Simulation summary

Calculations on ruthenium substituting for copper at the (211) twin boundary in θ-CuAl2 (solute coverage of one atom per 0.74 nm²) with PBEsol (remark: not checked against measurements) yield a Rice-Wang strengthening energy per solute atom (positive = strengthening, negative = embrittling), solute in its most stable site on either fracture surface of 0.03 eV.